Simulation summary

crystal & system & method & remark & lattice parameter a [angstrom] & c-axis lattice parameter [angstrom] & ⟨d$_{NN}$⟩ (dopant site, 6-fold coordination) [angstrom] & relative change in volume per atom [%] \\
\hline
trirutile Ta$_{2}$VO$_{6}$ & Fe$_{V}$, 1/4 substitution & DFT (PBEsol) & not the ground state & 4.770 & 8.982 & 2.100 & 0.161 \\